First-principles data

PBEsol on HSE06 geometries gives an O vacancy (charge 0; 0.3 Å into the Si from the interface; nearest its centre are Si at 1.3 Å, Si at 1.4 Å and O at 2.1 Å) in a stack of SiO<sub>2</sub>/Si(001) interface (remark: atoms' shifts narrowly missed their lab check; one small model of the interface) a defect-induced initial-state Si 2p binding-energy shift for one atom 3.3 Å from the defect center (lower-valued of 2 site types at that distance) of 0.04 eV, a defect-induced initial-state Si 2p binding-energy shift for one atom 3.3 Å from the defect center (higher-valued of 2 site types at that distance) of 0.13 eV, an initial-state O 1s binding energy shift due to the defect, for a single atom 3.5 Å from the defect centre of 0.02 eV, an initial-state Si 2p binding energy shift due to the defect, for a single atom 3.6 Å from the defect centre of -0.09 eV, an initial-state O 1s binding energy shift due to the defect, for a single atom 3.6 Å from the defect centre of 0.01 eV and an initial-state Si 2p binding energy shift due to the defect, for a single atom 3.7 Å from the defect centre of -0.06 eV.

PBEsol on HSE06 geometries predicts that interstitial C (charge 0; 0.4 Å into the amorphous SiO2 from the interface at the C face (000-1) of 4H-SiC; nearest its centre are C at 0.0 Å, O at 1.3 Å and C at 1.4 Å) in a stack of SiO<sub>2</sub>/4H-SiC stack with (0001) and (000-1) interfaces (model 3) (remark: atoms' shifts narrowly missed their lab check; one small model of the interface; a lower structure may be missing) has an initial-state Si 2p binding energy shift due to the defect, for a single atom 2.6 Å from the defect centre of 0.42 eV, an initial-state Si 2p binding energy shift due to the defect, for a single atom 2.8 Å from the defect centre of 0.31 eV, an initial-state C 1s binding energy shift due to the defect, for a single atom 2.9 Å from the defect centre of -0.47 eV, an initial-state O 1s binding energy shift due to the defect, for a single atom 2.9 Å from the defect centre of -0.36 eV, an initial-state C 1s binding energy shift due to the defect, for a single atom 3.1 Å from the defect centre of 0.12 eV and an initial-state O 1s binding energy shift due to the defect, for a single atom 3.1 Å from the defect centre of 0.20 eV.

PBEsol on HSE06 geometries predicts that a Si dangling bond (backed by two Si and one O) (charge +1; 1.0 Å into the Si from the Si/SiO2 interface at the channel's lower face; nearest its centre are Si at 0.0 Å, O at 1.6 Å and Si at 2.3 Å) in a stack of HfO2/SiO2 on Si(001) (model 2) (remark: atoms' shifts narrowly missed their lab check; one small model of the interface) has an initial-state Si 2p binding energy shift due to the defect, for a single atom 0.0 Å from the defect centre of 1.45 eV, an initial-state O 1s binding energy shift due to the defect, for a single atom 1.6 Å from the defect centre of 1.02 eV, a mean initial-state Si 2p core-level shift (CLS) in binding energy due to the defect for 2 atoms at 2.3 Å from its centre of 0.71 eV, an initial-state Si 2p binding energy shift due to the defect, for a single atom 3.1 Å from the defect centre of 0.50 eV, a mean initial-state Si 2p core-level shift (CLS) in binding energy due to the defect for 2 atoms at 3.3 Å from its centre of 0.50 eV and a mean initial-state Si 2p core-level shift (CLS) in binding energy due to the defect for 3 atoms at 3.8 Å from its centre of 0.35 eV.